Calculated properties

Mn-Nb-Cr-Ru compound Mn2Nb2Cr3Ru in Pmmm by GGA-PBEsol (remark: doubtful) → magnetic moment per atom 0.27 μ_B/atom
Cr-Fe-Co compound Cr6FeCo5 in Immm by r²SCAN → magnetic moment per atom 1.44 μ_B/atom
SrMnIrAs2 in F222, -0.8% uniaxial strain along [001] by GGA-PBEsol → magnetic moment per atom 0.00 μ_B/atom
VNbO4 in Cmm2, spins parallel by LDA+U (remark: doubtful: the cell isn't fully relaxed) → magnetic moment per atom 0.32 μ_B/atom
copper fluoride CuF2 in Cmce by HSE06+D3(BJ) (remark: not the ground state) → magnetic moment per atom 0.33 μ_B/atom
CaMn2NP in Cmcm by r²SCAN → magnetic moment per atom 1.09 μ_B/atom
platinum nickel fluoride PtNiF2 in R-3m, (0001) biaxial strain, ε = +3.6% by mBEEF → magnetic moment per atom 0.50 μ_B/atom
2H-VTe2 in P63/mmc, on the lattice of TaTe2 by r²SCAN-L → magnetic moment per atom 0.34 μ_B/atom
Sr2CuF6 in Cmce by B1WC → magnetic moment per atom 0.11 μ_B/atom
Fe6AlSnC2 in I4/mmm by GGA-PBEsol → magnetic moment per atom 0.09 μ_B/atom
gadolinium zinc silicide GdZnSi in P-6m2 by GGA-PBEsol → magnetic moment per atom 2.41 μ_B/atom
vanadium platinum germanide VPt2Ge in I4/mmm, cell parameters taken from VNi2Ge by r²SCAN → magnetic moment per atom 0.35 μ_B/atom
U-Pt-In compound UPt2In in I4/mmm, (001) biaxial strain, ε = +2% by HISS → magnetic moment per atom 0.00 μ_B/atom
HfV2SSe5 in P3m1 by r²SCAN+D3(BJ)+SOC → magnetic moment per atom 0.24 μ_B/atom
manganese zirconium oxide MnZr3O8 in R-3m, cell parameters taken from MnRh3O8 by HSE → magnetic moment per atom 0.25 μ_B/atom
scandium iron carbide ScFeC2 in P4/nmm by r²SCAN → magnetic moment per atom 0.46 μ_B/atom
Mn-Co-Al compound MnCo2Al3 in P4/mmm by HSE → magnetic moment per atom 0.95 μ_B/atom
Li2CoCrO4 in C2/m, +1% uniaxial strain along [001] by HSE → magnetic moment per atom 0.00 μ_B/atom
Mn-Fe-Pt-Co compound MnFe5PtCo in Amm2, at 5 GPa by TASK → magnetic moment per atom 2.48 μ_B/atom
Fe-Ni-Sn compound Fe2Ni9Sn in P4/mmm by GGA-PBEsol → magnetic moment per atom 0.83 μ_B/atom
Ti-Mn-Co-Pt compound TiMnCoPt in Pmmm by PBEsol+SOC → magnetic moment per atom 0.84 μ_B/atom
Co-Pt-Pd-Ni compound Co3PtPdNi7 in Fmmm by r²SCAN → magnetic moment per atom 1.01 μ_B/atom
Ti2FeAuCo2Al2 in P-4m2, (001) biaxial strain, ε = +0.75% by r²SCAN → magnetic moment per atom 0.15 μ_B/atom
Pb2MnTe4 in R-3m by vdW-DF-cx → magnetic moment per atom 0.50 μ_B/atom